{"formula": "clean Ru(0001) vs. amorphous HfO₂ with 6.7 OH/nm²", "case": "initial uptake of HfCl4 after the inhibitor bis(dimethylamino)dimethylsilane (100 Pa; a layer with a one-molecule gap in each cell wherever it stays), precursor supplied at 10 Pa", "xc": "transition-state theory on rev-vdW-DF2//r²SCAN+rVV10 (no better than guessing on published processes)", "remark": "this method missed its lab check on sticking probabilities; first steps on ideal surfaces, not a film's selectivity; one patch of a glass that a learned potential made; this approach missed its lab check on selectivity; uptake on HfO2 may be too high; uptake on Ru(0001) may be too high", "lg of the substrate-to-substrate uptake rate ratio, Ru(0001) divided by HfO₂, T = 150 °C": 0.0, "lg of the substrate-to-substrate uptake rate ratio, Ru(0001) divided by HfO₂, T = 250 °C": 0.0, "lg of the substrate-to-substrate uptake rate ratio, Ru(0001) divided by HfO₂, T = 350 °C": 0.0}